| Compound | Space group | System | Method | Remark | Principal ¹³C hyperfine value (smallest in size) [MHz] | Principal ¹³C hyperfine value (middle in size) [MHz] | Principal ¹³C hyperfine value (largest in size) [MHz] | Core-polarization part of the isotropic ¹³C hyperfine coupling [MHz] |
|---|---|---|---|---|---|---|---|---|
| 4H-silicon carbide | - | P_Si-P_C, 4H polytype, charge +1, spin 1/2, on the hexagonal site of C and the quasi-cubic site of Si, about Cs symmetry, nucleus: C with 1 P at 1.80 Å and 3 Si at 1.90 to 1.91 Å, 1.8 Å from the atom with the most spin | HSE06 | this charge is never the stable one | 62.2 | 62.6 | 66.3 | 1.14 |
| carbon | Fd-3m | Cd_C defect, charge -1, spin 1/2, about C3v symmetry, nucleus: C with 3 C at 1.48 to 1.50 Å and 1 Cd at 1.90 Å, 3.09 Å from the atom with the most spin, mean of 3 alike | HSE06 | - | -1.85 | -2.40 | 17.5 | -7.34 |